Simulation summary

Within r2SCAN, the recoil ejection of H2O from the surface of initially bare amorphous InGaZnO4, then modified (added HF: 7.7 per nm²) (kick along the outward normal to the group H2O as a whole, which has 1 O-Zn bond to the surface and whose O lies 0.65 Å below the highest atom, 1.16 nm² cell at 0 K) (remark: a learned potential made the glass) is found to have a r(O–Zn) of the bond to the substrate prior to the kick of 2.08 Å, an average length of the O-H bonds within the group before the kick of 0.99 Å, a Q_Bader(group) before recoil of 0.05 e, a Bader charge on the kicked O atom before the kick of -1.32 e and an average Bader charge on the bonded Zn neighbours prior to recoil of 1.43 e.